According to r²SCAN, a Si dangling bond (backed by two Si and one O) with added H near the interface of HfO2/nitrided SiO2 on Si(001) (0.4 Å below the upper SiO₂/Si(001) interface (interface 1), in the Si) (remark: one site in one model; a lower structure may be missing; the same calculation in HSE06 missed its lab check) has a binding energy referenced to interstitial hydrogen 6.5 Å inside the silicon (positive when bound, Fermi level at the silicon valence band edge) of 2.31 eV, a H binding energy referenced to an interstitial site 6.5 Å inside the Si (Fermi level at the center of the Si bandgap, positive if favorable) of 2.70 eV and a binding energy E_b vs. H_i located 6.5 Å into the Si (E_F at the Si CBM, positive = bound) of 2.65 eV.